When a silicon-on-carbon antisite defect neighboring fluorine at an interstitial site in 4H-carborundum (4H polytype, charge +1, Cs symmetry, atom: the defect's F, with 2 Si as neighbours) is calculated with r²SCAN, the bond angle θ(Si-F-Si) is 136 degrees.